Computed values

1. AsSe (space group P21/c), at 4 GPa: r2SCAN+D3(BJ) reciprocal of the direction-averaged inverse hole effective mass 0.585 mₑ